When Sc2Fe3Ga (space group P63/mmc) is calculated with PET-OMat-S (machine-learned potential), the elastic stiffness constant C44 is 46.34 GPa, the Poisson's ratio (Voigt–Reuss–Hill average) is 0.247, the longitudinal acoustic velocity (polycrystalline average) is 5.266 km s⁻¹, the polycrystalline transverse sound velocity is 3.052 km s⁻¹ and the elastic Debye temperature θD is 410.9 K.
When ordered ZnSe0.5Te0.5 (space group P-4m2) is calculated with PET-OMAD-S (machine-learned potential), the elastic stiffness constant C44 is 33.28 GPa, the Poisson's ratio (Voigt–Reuss–Hill average) is 0.301, the longitudinal acoustic velocity (polycrystalline average) is 3.995 km s⁻¹, the polycrystalline transverse sound velocity is 2.132 km s⁻¹ and the elastic Debye temperature θD is 242.1 K.
When InGa2AlO6 (space group R3) is calculated with MACE-MPA-0 (machine-learned potential), the elastic stiffness constant C44 is 72.33 GPa, the Poisson's ratio (Voigt–Reuss–Hill average) is 0.307, the longitudinal acoustic velocity (polycrystalline average) is 7.014 km s⁻¹, the polycrystalline transverse sound velocity is 3.704 km s⁻¹ and the elastic Debye temperature θD is 564.8 K.
When CdCl2 (cadmium dichloride) (space group I-42d) is calculated with MACE-MPA-0 (machine-learned potential) (remark: doubtful: it relaxed to a cell whose proportions differ from the given one's by over 8%), the elastic stiffness constant C44 is 3.63 GPa, the Poisson's ratio (Voigt–Reuss–Hill average) is 0.319, the longitudinal acoustic velocity (polycrystalline average) is 1.659 km s⁻¹, the polycrystalline transverse sound velocity is 0.856 km s⁻¹ and the elastic Debye temperature θD is 86.39 K.
We ran PBEsol on Ta4NbP5 (space group P-6m2) and found that its elastic stiffness constant C44 is 211.5 GPa, its Poisson's ratio (Voigt–Reuss–Hill average) is 0.246, its longitudinal acoustic velocity (polycrystalline average) is 6.081 km s⁻¹, its polycrystalline transverse sound velocity is 3.529 km s⁻¹ and its elastic Debye temperature θD is 467.7 K.
When MnSi2 (manganese disilicide) (space group I4/mcm) is calculated with SevenNet-l3i5 (machine-learned potential), the elastic stiffness constant C44 is 59.81 GPa, the Poisson's ratio (Voigt–Reuss–Hill average) is 0.317, the longitudinal acoustic velocity (polycrystalline average) is 7.122 km s⁻¹, the polycrystalline transverse sound velocity is 3.690 km s⁻¹ and the elastic Debye temperature θD is 529.4 K.
When Sr3MgSi8 (space group R32) is calculated with SevenNet-0 (machine-learned potential) (remark: doubtful: it relaxed to a cell whose proportions differ from the given one's by over 8%), the elastic stiffness constant C44 is 6.53 GPa, the Poisson's ratio (Voigt–Reuss–Hill average) is 0.448, the longitudinal acoustic velocity (polycrystalline average) is 4.551 km s⁻¹, the polycrystalline transverse sound velocity is 1.400 km s⁻¹ and the elastic Debye temperature θD is 168.2 K.
When Co2Ni2Cu (space group R3m) is calculated with EAM (force field), the elastic stiffness constant C44 is 61.61 GPa, the Poisson's ratio (Voigt–Reuss–Hill average) is 0.309, the longitudinal acoustic velocity (polycrystalline average) is 5.412 km s⁻¹, the polycrystalline transverse sound velocity is 2.843 km s⁻¹ and the elastic Debye temperature θD is 423.5 K.
We ran EAM (force field) on Pt2Co3Ni3 (space group P4mm) and found that its elastic stiffness constant C44 is 93.92 GPa, its Poisson's ratio (Voigt–Reuss–Hill average) is 0.362, its longitudinal acoustic velocity (polycrystalline average) is 4.613 km s⁻¹, its polycrystalline transverse sound velocity is 2.144 km s⁻¹ and its elastic Debye temperature θD is 317.1 K.
We ran SevenNet-l3i5 (machine-learned potential) on CdIn2GeO6 (space group P-6m2) and found that its elastic stiffness constant C44 is 36.93 GPa, its Poisson's ratio (Voigt–Reuss–Hill average) is 0.366, its longitudinal acoustic velocity (polycrystalline average) is 4.809 km s⁻¹, its polycrystalline transverse sound velocity is 2.213 km s⁻¹ and its elastic Debye temperature θD is 311.3 K.
When Hg2Cd2S3Se (space group P3m1) is calculated with PET-OMat-S (machine-learned potential), the elastic stiffness constant C44 is 14.06 GPa, the Poisson's ratio (Voigt–Reuss–Hill average) is 0.351, the longitudinal acoustic velocity (polycrystalline average) is 3.406 km s⁻¹, the polycrystalline transverse sound velocity is 1.633 km s⁻¹ and the elastic Debye temperature θD is 181.1 K.
We ran GFN1-xTB (tight binding) on 2H-gallium monoarsenide and found that its elastic stiffness constant C44 is 22.58 GPa, its Poisson's ratio (Voigt–Reuss–Hill average) is 0.274, its Vickers hardness (empirical model) is 4.365 GPa, its longitudinal acoustic velocity (polycrystalline average) is 4.316 km s⁻¹, its polycrystalline transverse sound velocity is 2.407 km s⁻¹ and its elastic Debye temperature θD is 276.4 K. As measured, GaAs (F-43m) has a longitudinal speed of sound of 5.15 km/s (acoustic velocity for backward Brillouin scattering), a transverse speed of sound of 3.35 km/s (300 K) and a Debye temperature of 363 K (single crystal, 300 K, calorimetric). As measured, GaAs (phase not stated) has a Knoop hardness of 7.35 GPa (single crystal, 25 g indentation load). As measured, GaAs (sphalerite, F-43m) has a Poisson's ratio of 0.29.